Calculated properties

## ordered Hf$_{0.5}$Zr$_{0.5}$O$_2$ (P2$_1$/m, no. 11), (010)-oriented surface, 7.1 Å thick film
PBE0@PBE results
ionization potential: 7.4 eV

## brucite-type H$_2$NiO$_2$, sheet, layer number N = 1
r²SCAN+rVV10 results
ionization potential: 2.8 eV